When an extra Rh atom in amorphous sp²-bonded BN (charge +1, mean over cells) is calculated with DD-PBE0 on r²SCAN geometries (remark: not checked against measurements; the glass is a bond-switching model; the guest binds to a flaw of the glass in some cells; a saddle is unconfirmed), the barrier to diffuse 10 Å from its lowest-energy site is 2.84 eV.
We ran RPBE on the C_Ge–F_i complex in Ge (germanium) (at the measured lattice, charge +1, Cs symmetry, local vibrational mode: the highest of 4) and found that its vibrational wavenumber in the harmonic approximation using a cell with 64 sites and a single k point is 571 cm⁻¹.
We ran LDA on (K,Ta)-substituted perovskite CaTiO3 with 1 K_Ca and 1 Ta_Ti in a 8-f.u. cell (one quasi-random structure, cell and atomic positions fully optimized) (remark: not checked against measurements; the perovskite cell's tilts and polarity may come from its cation order) and found that its E_form from 0.875 perovskite-type CaTiO3 and 0.125 perovskite-type KTaO3 is 88.4 meV per formula unit.
We ran r²SCAN+rVV10 on the band of the Si-O stretch of OH bonded to Si (mixed with the motion of the slab's own bonds; 2 modes per cell) at the reacting site before the step O-HfBr3* + H → O-HfBr2* + HBr (earlier: HfBr4 binds at O-H and loses Br as HBr) on α-cristobalite SiO2(101) slab bearing 4.9 single silanols (≡Si-OH) per square nanometer of surface (1.6 nm² surface cell) (remark: such values missed their lab check in r2SCAN+rVV10) and found that its ω_harm (intensity-weighted mean) is 952 cm⁻¹ and its ν̃_harm with H replaced by ²H is 931 cm⁻¹.
We ran r²SCAN+rVV10 on the reaction O-TiCl3* + H2O → O-TiCl2(OH)* + HCl (co-reactant's ligand exchange; following O-H* + TiCl4 → O-TiCl3* + HCl; the grafted Ti is bonded to one O and one OH of the surface) on HfO2 (amorphous, OH coverage 6.7 nm⁻²) (cell area 1.19 nm²) (remark: this method missed its lab check on barriers; one patch of a glass that a learned potential made) and found that its activation energy from the adsorbed state is 0.47 eV, its TS energy relative to isolated reactants is -0.22 eV, its ΔE‡_rev (adsorbed products → TS) is 0.36 eV and its overall barrier E_b (biggest climb from any state to a downstream state, up to and including desorption) is 0.64 eV.
When the gas-phase dissociative electron attachment e⁻ + La(OEt)3 → La(OEt)2 + OEt⁻ is calculated with PBE0-D3(BJ)//ωB97X-D3(BJ) (remark: not checked against measurements), the reaction threshold energy from thermochemistry at 0 K is 2.90 eV.
We ran r2SCAN on interstitial H in amorphous In-Sb oxide (In:Sb = 5:1) (charge -1, as a hydroxyl whose O is bonded to In at 2.11 Å, In at 2.33 Å, In at 2.46 Å, with the next O 1.7 Å from H) (remark: a learned potential made the glass; this method's wavenumbers just missed their lab check) and found that its O-H stretching frequency in the harmonic approximation is 3091 cm⁻¹, its d(O–H) is 0.999 Å and its net charge on H by Bader partitioning is 0.62 e.
We ran HISS on N on O's site near the interface of SiO2 on Si(001) (0.5 Å into the amorphous SiO2 from interface 2, at a site bonded to 2 Si) (remark: one site in one model; includes a wider rearrangement of the stack; the same calculation in HSE06 missed its lab check) and found that its U_eff = E(q+1) + E(q−1) − 2E(q) at q = 0 is 0.84 eV.
We ran r²SCAN with a full core hole on an O atom (neighbours Ga at 1.84 Å (which has 4 O), Ga at 1.91 Å (5 O), In at 2.22 Å (5 O); 2.49 Å from the defect) at an O vacancy (charge 0; the missing O was bonded to 1 In and 2 Ga; nearest metals Ga at 1.5 Å, In at 1.9 Å, Ga at 2.4 Å, Ga at 3.3 Å and Ga at 3.7 Å) in a-In–Ga–Zn–O with cation ratio In:Ga:Zn = 2:3:1 (broadened by 1 eV, energy scale aligned to the experimental peak of ZnO) (remark: such values missed their lab check; a learned potential made the glass) and found that its O K-edge absorption threshold (taken at a cross-section of 0.25 Mb) is 531.95 eV, its E_centroid (O K-edge XAS, 528–548 eV) is 538.50 eV, its location of the 1st of 3 maxima in the O K-edge absorption cross-section is 533.7 eV, its O K-edge NEXAFS peak energy (2nd peak out of 3) is 536.0 eV and its energy of the 3rd of 3 absorption maxima at the oxygen K edge is 539.3 eV.
When the transition state of the gas-phase protolysis Hf(N(CH3)2)3Cp + N2H4 → Hf(N(CH3)2)3(NH2NH) + CpH (singlet-state reaction) is calculated with ωB97X-D3(BJ), the d(H–C) of the forming bond is 1.32 Å and the Mayer bond order of the incipient H···C bond is 0.58.
When an O atom (bonded to 1 In, 1 Ga and 2 Zn; 2.76 Å from the defect) at interstitial H (charge -1; as H on metal; nearest metals Zn at 1.6 Å, In at 1.9 Å, Ga at 2.5 Å, Ga at 3.0 Å and Ga at 3.4 Å) in amorphous In-Ga-Zn oxide (In:Ga:Zn = 1:1:2) is calculated with HSE06 on r²SCAN geometries (remark: such values missed their lab check; a learned potential made the glass; usually not the lowest form at this charge; includes a lasting rearrangement of the glass), the electric quadrupole coupling constant C_Q of the O-17 nucleus is -2.43 MHz.
When an N atom (in C7H18NSi, which has no bond to the surface; bonded to H, 2 C and Si; donating an H bond to O) of reacted trimethyl(pyrrolidino)silane (turned into C7H18NSi (with H from the slab, with no bond to the surface)) on hydroxyl-covered anatase TiO2(001) with a terminal OH density of 4.7 × 10¹⁴ cm⁻² (surface coverage 0.78 nm⁻²) is calculated with PBEsol ΔSCF on r²SCAN+rVV10 geometries (remark: its lab check passed, but had no case like this; the real surface's full reconstruction is left out; other products may be lower), the N 1s binding energy (referenced to the vacuum level of the adsorbate-free surface, calibrated to one measured line) is 406.36 eV.
When the Al_Hf–H_i complex in ordered Hf0.5Zr0.5O2 in Pc, No. 7 (polar orthorhombic phase, Hf and Zr in alternate (001) planes, charge -1, spin 1/2, about C1 symmetry, nucleus: Zr with 7 O at 2.07 to 2.25 Å, 3.54 Å from the atom with the most spin) is calculated with DD-PBE0 on HSE06 geometries (remark: hardly checked against measurements for such a metal; this charge is never the stable one; much of the isotropic part may be the PAW potential's error; the isotropic part is numerically unsure by about 3 MHz; the orbital term is left out, and may be large; the isotropic part lacks core polarization), the isotropic component of the ⁹¹Zr hyperfine tensor is -15.4 MHz.
When the Si vacancy on the Si-terminated (101) surface of ThSi2-type LaSi2 (as-cleaved surface cell kept, top atoms shifted to the lowest minimum found) is calculated with r2SCAN (remark: this method missed its lab check on pure metals' adatoms; this form of the face wouldn't be stable in equilibrium), the E_m∥, migration barrier in the [010] direction is 0.64 eV.
When the transition state of the gas-phase reaction Hf(CH3O)3Cp + SiH(OSiH3)3 → Hf(Si(OSiH3)3)(CH3O)3 + CpH (singlet path; second reactant: a molecular model of a hydride; surface modeled: silica) is calculated with ωB97X-D3(BJ) (remark: another of the model's groups binds in the highest saddle, which may lie too low), the absolute value of the imaginary frequency is 56 cm⁻¹, the hafnium–silicon interatomic distance for the additional bond joining the reactants is 3.38 Å, the Mayer bond order of the additional Hf–Si bond between the two reactants is 0.13, the hafnium–hydrogen interatomic distance for the additional bond joining the reactants is 2.34 Å, the Mayer bond order of the additional Hf–H bond between the two reactants is 0.17 and the Σq_Hirshfeld (atoms of reactant 1) is 0.25 e.
When an ordered monolayer of the thiol C2H6S (R-SH → RS* + ½ H2, R = ethyl) on bare RuAl(110) (3.19 molecules per nm², 2 per cell) is calculated with rev-vdW-DF2 (remark: not checked against measurements; r2SCAN+rVV10's magnetism here may be an artefact), the SAM formation energy per molecule vs the unfunctionalized surface and gas-phase precursor (negative if exothermic) is -2.18 eV, the area-normalized reaction energy with respect to the uncoated substrate and the vapor (negative values favorable) is -7.0 eV/nm² and the bare-substrate work function is 4.94 eV.
When the gas-phase dissociation NMe2⁺ (rearranged) → MeN=CH2 + H⁺ (parent molecule: dimethylaminyl radical) is calculated with ωB97M-V//ωB97X-D3(BJ) (remark: not checked against measurements), the E_diss at 0 K is 9.15 eV.
When Li on Mg's site next to Ti on Mg's site in MgO in Fm-3m (charge 0, spin 1/2, about Cs symmetry) is calculated with PBEsol on HSE06 geometries, the net spin magnetization summed over all Li sites is 0.00 electrons, the net spin magnetization summed over all Mg sites is 0.02 electrons, the net spin magnetization summed over all O sites is 0.12 electrons and the net spin magnetization summed over all Ti sites is 0.85 electrons.
When Co substituting for Ir at the Σ3 (111)[1-10] symmetric tilt grain boundary in IrAl with the CsCl structure (one solute per 0.62 nm² of GB, occupying the most loosely packed Ir site) is calculated with r2SCAN (remark: not checked against measurements), the E_seg relative to a substitutional site in bulk IrAl (negative if bound) is 0.35 eV.
We ran RPBE//rev-vdW-DF2 on CoH(PF3)4* → CoH(PF3)3* + PF3* on Co/Si-terminated CoSi2(110) and found that its transition-state level on the energy profile, with the gas-phase reactant as zero is 2.01 eV.
When WF6* on bixbyite In2O3(111) fluorinated to 10.1 F per nm² (0.56 intact molecules per nm²) is calculated with HSE06-D3//r²SCAN+rVV10 (remark: not checked against measurements; one of several forms of this termination; a bond of the surface opens), the E_ads (negative for stable adsorption) is -0.95 eV.
We ran CCSD(T)//ωB97X-D3(BJ) on gaseous GaCl3(NCMe) (name: (acetonitrile)trichlorogallium) (remark: not checked against measurements) and found that its ionisation energy (vertical) is 10.86 eV, its adiabatic ionisation potential (AIP) is 10.03 eV, its adiabatic electron affinity EA_ad (anion fragments into a weakly bound complex) is 1.45 eV and its vertical detachment energy of the anion (weakly bound fragments) is 3.71 eV.
We ran PBEsol on interstitial C at the (114)[1-10] symmetric tilt grain boundary in C11b WSi2 (one impurity atom per 0.82 nm²) (remark: not checked against measurements) and found that its solute-induced change in the work of separation per solute atom in the Rice-Wang model, solute staying where cleavage leaves it (negative = embrittling) is -1.44 eV.
We ran r2SCAN on an O atom (bonded to 3 In and 1 Zn at 1.99 to 2.29 Å) in amorphous oxide of In and Zn in the atomic ratio 2:1 (quenched, defect-free, sample ID 8) (remark: such values missed their lab check; a learned potential made the glass) and found that its electric quadrupole coupling constant C_Q of the O-17 nucleus is -1.95 MHz and its EFG tensor asymmetry is 0.75.